compound & space group & functional & remark & hole conductivity effective mass (directional harmonic mean) [mₑ] \\
\hline
AuK$_{4}$HCl$_{2}$ & P2/m & r2SCAN & doubtful & 3.117 \\